First-principles data

dimerized Si(100)-(2×1) surface saturated with one H atom per dimer atom, reaction SiHCl3 → SiHCl2* + Cl* (opening one of the surface's Si-Si bonds), slab cell with a surface area of 1.18 nm² / r2SCAN+rVV10 / Si-Si separation at the saddle point (bond formed in the reaction): 3.03 angstrom / Cl–Si separation at the saddle point for the bond that forms: 2.36 angstrom / dTS(Si–Cl) of the bond cleaved in the reaction: 2.15 angstrom / Si-Si distance at the transition state, for a bond that the reaction breaks: 3.31 angstrom / minimum possible magnitude of the transition state's imaginary frequency: 167 cm^-1